Calculated properties

Formula	Space group	Functional	Remark	Highest Γ-point phonon frequency [cm⁻¹]
ScRuNiIn	F-43m	GAM	without LO-TO splitting	247